monoclinic Ta₄Nb₄AsP₇ (No. 8), molybdenum incorporated on the tantalum sublattice (site 2 of 4), 1/8 substitution / HSE06 / substitution energy: 0.91 eV
monoclinic Ca₂Ni₃O₈ (No. 12) / HSE06 / calculated smallest direct gap: 2.767 eV
tetragonal Zr₅Te₄ (No. 87), iron incorporated on the zirconium sublattice (12-fold site), 1/15 substitution / HSE06 / substitution energy: 1.12 eV
orthorhombic TaW₂B₄(010) slab (No. 71), 8.0 Å thick film / r²SCAN / surface energy: 3.48 J/m²
4Ha-TaSe₂, carbon incorporated on the selenium sublattice (site 1 of 4), 1/32 substitution / rVV10 (remark: doubtful: the cells may differ in a second way, such as a distortion that only some of them made, so their differences needn't come from the stated change) / substitution energy: 2.11 eV
trigonal Nb₂C (No. 164), gold incorporated on the niobium sublattice, 1/18 substitution / HISS / density of states within about 0.4 eV of the Fermi level: 0.224 states/eV per atom
MgScRhPd, (110) film, about 11 Å thick, with Li for the outermost Mg / HISS / work function: 3.81 eV
rhombohedral ZrHgS₂(112̄0) slab (No. 166), 7.2 Å thick film / r²SCAN / electron affinity: 4.42 eV
Sc2Co3Ga (P63/mmc), (10-10) surface, 4.3 Å film / r²SCAN / magnetic moment: 0.68 μB per atom
tetragonal Pt₃Al (No. 140), manganese incorporated on the aluminum sublattice, 1/8 substitution / PBEsol / net spin moment of the cell: 4.172 μB / largest spin moment on one atom: 3.764 μB
tetragonal CaHf₄Zn₅(110) slab (No. 123), 4.7 Å thick film / r²SCAN / mean distance to the nearest neighbour: 2.786 Å / distance between the film's outermost nuclei: 3.011 Å / shortest distance between two atoms: 2.672 Å
monoclinic Ni₂Ge₃O₈(100) slab (No. 12), 4.7 Å thick film / PBEsol / largest spin moment on one atom: 1.442 μB
CaF2-type UN₂(111) slab, 12.1 Å thick film / LDA (VWN)+SOC / calculated smallest direct gap: 0.753 eV
Ir4Al (I4/m) / optPBE-vdW / elastic constant C33: 386.9 GPa / elastic constant C44: 166.1 GPa / Poisson's ratio (Hill average): 0.300 / longitudinal speed of sound in a polycrystal: 4.978 km/s / transverse speed of sound in a polycrystal: 2.660 km/s / elastic Debye temperature: 362.0 K
PtPd2Ni9 (P4/mmm), Ag substituting for Pt, 1 in 4 / PET-OMat-S (machine-learned potential) / substitution energy: 1.11 eV
monoclinic In₈P₆AsSb (No. 6), neutral antimony-on-indium antisite (site 3 of 8), relative to the pure elements, supercell of 32 atoms / BLYP+D3 (remark: doubtful: it includes the strain energy of another functional's geometry) / formation energy: 1.62 eV
CdZn5S5Se (R3), neutral Cu interstitial, 24-atom cell / r2SCAN+rVV10 (remark: doubtful) / net spin moment of the cell: 0.333 μB / largest spin moment on one atom: 0.052 μB
trigonal Pt₄S₄Se₃Te (No. 156), gallium incorporated on the platinum sublattice (next to 6 Se), 1/12 substitution / LDA / density of states within about 0.4 eV of the Fermi level: 0.229 states/eV per atom
akimotoite (MgSiO₃) (No. 148), antimony incorporated on the silicon sublattice, 1/8 substitution / WC (remark: doubtful: it includes the strain energy of another functional's geometry) / substitution energy: 7.03 eV
TiSn2TaS8 (P2/m), sheet, 1 layer / MACE-MPA-0 (machine-learned potential) (remark: doubtful: it includes the strain energy of another functional's geometry) / formation energy: -0.73 eV per atom
Be2Zn3SSe4 (I-4m2), As substituting for S, 1 in 5 / HSE06 / lattice constant a: 3.832 Å / lattice constant c: 27.39 Å / mean distance from the doped site to its 4 nearest neighbours: 2.328 Å / change in volume per atom: 0.744 %
rhombohedral Mn₄CrSe₈ (No. 166) / r²SCAN / density of states within about 0.4 eV of the Fermi level: 0.316 states/eV per atom / spin polarisation near the Fermi level: 68.15 % / largest spin moment on one atom: 4.177 μB
monoclinic AlGaSn₂Te₂ (No. 10) / HSE06+D3(BJ) / volume: 30.8 Å³ per atom
Pb2STe (R3m), (11-20) surface, 8.5 Å film / r2SCAN+rVV10+SOC / ionization energy: 4.91 eV